[r²SCAN] chalcopyrite NaPN2: bulk modulus = 143 GPa
[the study of adsorption in HSE06 (starting from r2SCAN's structures)] hexagonal Nb4AlC2 (P63/mmc), (0001) facet: adsorption energy of H by HSE06 = -1.53 eV, adsorption energy of Cl by HSE06 = -2.84 eV, adsorption energy of H less that of Cl by HSE06 = 1.31 eV
[r²SCAN] tetragonal Ti3Pd12Hg (P4/mmm), carbon interstitial defect: binding energy of one added C atom = -1.68 eV, volume that one added C atom takes up = 8.2 Å³, change of the cell's net moment with one C atom added = 0.00 μB
[r2SCAN+rVV10] trigonal Mg2CdO3 (P-3m1): volume = 10.4 Å³ per atom
[r²SCAN] hexagonal La2Rh4P3 (P-62m): density = 8.28 g/cm³, energy above competing phases = 82 meV/atom, cohesive energy = 5.59 eV/atom, states at Fermi level = 0.31 per eV per atom
[r²SCAN] orthorhombic Mn3Fe (Pmmm), (110) facet (remark: on (110), with the saddle 0.59 eV below the gas): barrier to splitting gaseous CO in r2SCAN = 0.00 eV
[G0W0 with spin-orbit coupling] layered perovskite strontium pyroniobate (Cmc21): calculated band gap = 4.57 eV; vs expt.: band gap 3.9 eV (layered perovskite)
[r²SCAN] monoclinic Sc5Te6 (C2/m): shear modulus = 35 GPa, Young's modulus = 87 GPa
[r²SCAN] orthorhombic Y2Pd3Ga4 (Cmce): shear modulus = 22 GPa, Young's modulus = 63 GPa
[r²SCAN] Cu4Hg8Ga3NbS16 (I-4): bulk modulus = 68 GPa
[r²SCAN] tetragonal BeZnSi2As4 (I-4), (102) facet: surface energy = 0.91 J/m²
[r²SCAN] tetragonal Cu3NbTe4 (I-42m): density = 6.11 g/cm³, energy above competing phases = 214 meV/atom, cohesive energy = 3.54 eV/atom
[r2SCAN+rVV10] Sc3AsS2 (Immm), neutral Sc vacancy, Sc-rich: formation energy = 1.86 eV
[r2SCANh] rhombohedral Zn8ScGa15O32 (R-3m): calculated band gap = 4.24 eV
[r2SCAN+U] monoclinic PbNi7Al16O32 (Cm): volume = 9.7 Å³ per atom
[r2SCAN+U] CuNiMnO4 (Imma) (remark: the magnetic order is undecided): magnetic moment = 0.00 μB per atom